When Sr2Ag2SeSF2 (P4mm) is calculated with DFT (r2SCAN), the band center of the strongest IR absorption is 228 cm⁻¹, the band strength A of the most intense IR absorption is 560 km/mol, the total integrated IR intensity is 2130 km/mol and the ωLO,max is 372 cm⁻¹.